PBEsol at r²SCAN's lattice run on ZnTe (F-43m), interstitial H, charge +1, C3v symmetry finished: bond length H-Te (at the defect, 64-site cell, one k-point) = 1.709 Å
DFT (LDA) run on 1L TaOBrI (NbOI2 prototype) with alternating Br and I bridges and Br-bridged metal dimers, relaxed from a polar start (remark: the same calculation in r2SCAN+rVV10 missed its lab check; it has no polar well) finished: polar displacement of the metals along the metal-oxygen chain axis = 0.000 Å
ωB97X-D3(BJ) run on transition state for conversion of WF4I2 and HI into WF3I3 and HF by homogeneous vapor-phase protonolysis, singlet pathway finished: W-F distance (breaking bond) = 2.05 Å, W-F Mayer bond order (breaking bond) = 0.61, H-I distance (breaking bond) = 1.74 Å, H-I Mayer bond order (breaking bond) = 0.71, W-I distance (forming bond) = 2.89 Å, W-I Mayer bond order (forming bond) = 0.60
optB88-vdW//rev-vdW-DF2 run on step CH3CH2OH* → CH3CH2O* + H* on DMPD-precovered Ru(0001) (1.3 DMPD/nm²), 1.59 nm² cell, dmpd: 2,4-dimethylpentadienyl (remark: the same calculation in rev-vdW-DF2 missed its lab check on clean surfaces' barriers; the clean surface's cell may differ in width) finished: energy of the transition state less that on the clean surface, both relative to the gas = 0.00 eV